Simulation summary

Task: estimate the a learned potential, on a structure that the potential relaxed and DFT didn't result for Mg2Te in Fm-3m, cubic.
Answer: volume by a learned potential, on a structure that it relaxed and DFT didn't 29.71 Å³ per atom, formation energy by a learned potential, on a structure that it relaxed and DFT didn't -0.105 eV per atom and energy above rivals by a learned potential, on a structure that it relaxed and DFT didn't 608 meV per atom